DFT results

Q: What does optB88-vdW//r2SCAN+rVV10 give for the reaction Mo(CO)6 → Mo(CO)5* + CO* at a full inhibitor layer of benzaldehyde (bound by benzaldehyde → C7H5O* + ½ H2; 2.0 per nm²), less one molecule per cell, on bare W(110) slab (slab cell with a surface area of 1.48 nm²) (remark: not checked against measurements; from a constrained structure, not a true saddle)?
A: The apparent barrier (transition state vs. separated reactants) is -4.42 eV, the activation energy Ea referenced to the adsorbed state is 0.02 eV and the inhibitor-induced shift in transition-state energy (inhibited minus uninhibited surface, each at its best site) is 0.08 eV.

Q: What does rev-vdW-DF2//r2SCAN+rVV10 give for the reaction [C2H3O2]* + Hf(MeCp)2Me(OMe) → Me* + [C2H3O2]Hf(MeCp)2(OMe)* (Hf(MeCp)2Me(OMe) = methoxo(methyl)bis(methylcyclopentadienyl)hafnium) at a full inhibitor layer of acetic acid (bound by AcOH → C2H3O2* + ½ H2; 7.6 per nm²) on bare Ru(0001) slab (slab cell with a surface area of 1.57 nm²) (remark: not checked against measurements; from a constrained structure, not a true saddle)?
A: The apparent barrier (transition state vs. separated reactants) is 4.19 eV and the activation energy Ea referenced to the adsorbed state is 4.69 eV.

Task: estimate the optB88-vdW//r2SCAN+rVV10 result for the reaction MoO2Cl2 → MoO2Cl* + Cl* at a full inhibitor layer of butanethiol (bound by BuSH → C4H9S* + H*; 0.8 per nm²) on bare amorphous HfO2 (1.19 nm² cell) (remark: not checked against measurements; an unconfirmed saddle; one patch of a glass that a learned potential made).
Answer: apparent barrier (transition state vs. separated reactants) -1.27 eV and activation energy Ea referenced to the adsorbed state 1.01 eV

Task: estimate the ωB97M-V//r2SCAN+rVV10 result for the reaction Ru(tmm)(CO)3 → Ru(tmm)(CO)2* + CO (Ru(tmm)(CO)3 = tricarbonyl(trimethylenemethane)ruthenium) at a full inhibitor layer of butyltrihydroxysilane (bound by Si(nBu)(OH)3 + NH2* → SiC4H11O3* + NH3; 3.4 per nm²), less one molecule per cell, on amorphous Si3N4 with 4.3 NH2 and 4.3 NH per nm² (1.16 nm² cell) (remark: not checked against measurements; its edge-sharing tetrahedra may be unusually reactive; one patch of a glass that a learned potential made; the reference layer relaxed to a lower form; the slab has a lower form).
Answer: apparent barrier (transition state vs. separated reactants) 1.20 eV, activation energy Ea referenced to the adsorbed state 2.00 eV, inhibitor-induced shift in transition-state energy (inhibited minus uninhibited surface, each at its best site) 0.35 eV, ΔE, separated reactants → adsorbed products 0.69 eV and ΔE_rxn (separated reactants → separated products) 0.70 eV

Task: estimate the rev-vdW-DF2//r2SCAN+rVV10 result for the reaction O-H* + Ru(tmm)(CO)3 → O-Ru(CO)3(tmm·H)* (Ru(tmm)(CO)3 = tricarbonyl(trimethylenemethane)ruthenium) at a full inhibitor layer of acetic acid (bound by AcOH + OH* → C2H3O2* + H2O; 5.4 per nm²), less one molecule per cell, on OH-terminated amorphous Al2O3 (7.2 OH nm⁻²) (slab cell with a surface area of 1.11 nm²) (remark: not checked against measurements; one patch of a glass that a learned potential made; the reference layer relaxed to a lower form; the slab has a lower form).
Answer: apparent barrier (transition state vs. separated reactants) 1.52 eV, activation energy Ea referenced to the adsorbed state 2.01 eV, inhibitor-induced shift in transition-state energy (inhibited minus uninhibited surface, each at its best site) 0.83 eV and ΔE, separated reactants → adsorbed products 1.14 eV

Q: What does rev-vdW-DF2//r2SCAN+rVV10 give for the reaction O-H* + Ru(EtCp)2 → O-Ru(EtCp)* + EtCpH (Ru(EtCp)2 = bis(ethylcyclopentadienyl)ruthenium) at a full inhibitor layer of 1,3-dimethylimidazol-2-ylidene (bound by IMe + H* → C5H9N2*; 0.7 per nm²) on OH-terminated amorphous SiO2 (4.1 OH nm⁻²) (slab cell with a surface area of 1.45 nm²) (remark: not checked against measurements; one patch of a glass that a learned potential made; the slab has a lower form)?
A: The apparent barrier (transition state vs. separated reactants) is 1.08 eV, the activation energy Ea referenced to the adsorbed state is 1.96 eV, the ΔE, separated reactants → adsorbed products is 0.11 eV and the ΔE_rxn (separated reactants → separated products) is 1.88 eV.

Q: What does optB88-vdW//r2SCAN+rVV10 give for the reaction Ru(C6H6)(chd) → Ru(chd)* + C6H6* (Ru(C6H6)(chd) = (benzene)(1,3-cyclohexadiene)ruthenium) at a full inhibitor layer of bis(dimethylamino)dimethylsilane (bound by SiMe2(NMe2)2 → SiC4H12N* + C2H6N*; 1.1 per nm²), less one molecule per cell, on clean TiN(100) surface (slab cell with a surface area of 1.78 nm²) (remark: not checked against measurements; from a constrained structure, not a true saddle)?
A: The apparent barrier (transition state vs. separated reactants) is -0.57 eV, the activation energy Ea referenced to the adsorbed state is 0.48 eV and the inhibitor-induced shift in transition-state energy (inhibited minus uninhibited surface, each at its best site) is 0.42 eV.

Task: estimate the optB88-vdW//r2SCAN+rVV10 result for the reaction Hf(MeCp)2Me(OMe) → Hf(MeCp)2Me* + OMe* (Hf(MeCp)2Me(OMe) = methoxo(methyl)bis(methylcyclopentadienyl)hafnium) on bare Mo(110) slab (slab cell with a surface area of 1.12 nm²) (remark: r2SCAN+rVV10 missed its lab check on barriers; a higher saddle may lie on the way; crowded by its periodic images).
Answer: apparent barrier (transition state vs. separated reactants) -1.64 eV

Q: What does r2SCAN+rVV10 give for the reaction [C5H9O2]* + HfCp(NMe2)3 → NMe2* + [C5H9O2]Hf(C5H5)(NMe2)2* (HfCp(NMe2)3 = (cyclopentadienyl)tris(dimethylamido)hafnium) at a full inhibitor layer of pivalic acid (bound by tBuCOOH → C5H9O2* + ½ H2; 3.4 per nm²) on bare Cu(111) slab (slab cell with a surface area of 1.48 nm²) (remark: not checked against measurements; a higher saddle may lie on the way; a surface atom is drawn up, over an unknown barrier; an unconfirmed saddle)?
A: The apparent barrier (transition state vs. separated reactants) is 1.74 eV and the activation energy Ea referenced to the adsorbed state is 2.36 eV.

Task: estimate the r2SCAN on r2SCAN+rVV10 geometries result for the reaction Si-H + H2 → Si-H + H2 of one molecule with one Si-H bond in amorphous SiCN:H with a hydrogen content of 39 at.% (simulation cell Si36N22C28H54) (at a representative 1.5 Å Si–H bond, with the attacked Si coordinated by 1 H, 1 N and 2 C, and the leaving H by 1 Si) (remark: barely checked against measurements; the glass is a bond-switching model; other bonds change too; probably about 0.2 eV too low, to judge by coupled cluster on molecules).
Answer: energy of the transition state with respect to the separated reactants (free molecule and glass) 2.64 eV and reaction barrier measured from the molecule's most stable state beside the bond 2.65 eV